Calculations on rhombohedral ordered VSe0.25S1.75 in #160 with HSE06+D3(BJ) yield a highest spin magnetic moment among all atomic sites of 1.176 μB.